Calculated properties

Crystal, Symmetry, Functional, Smallest separation ΔE_min to the next band for near-edge hole states [eV], Magnitude of the exchange splitting of the valence band edge [eV], Splitting between the top two valence bands at the VBM [eV]
Ca2O2F2, "P-3m1, #164", r2SCAN+rVV10, 0.00, 0.00, 0.10